compound	symmetry	functional	result
PdAu₄Zn	C2/m	r2SCAN	electric field gradient Vzz at Pd 3.43 ×10²¹ V/m²; EFG asymmetry parameter η at the Pd site 0.51; abs(CQ) for Pd 54.8 MHz; highest Pd NQR frequency 15.7 MHz; electric field gradient Vzz at Zn 0.42 ×10²¹ V/m²; EFG asymmetry parameter η at the Zn site 0.76
La4PSeS2	P2/m	r2SCAN+rVV10	electric field gradient Vzz at P -0.32 ×10²¹ V/m²; EFG asymmetry parameter η at the P site 0.56; electric field gradient Vzz at Se -1.25 ×10²¹ V/m²; EFG asymmetry parameter η at the Se site 0.69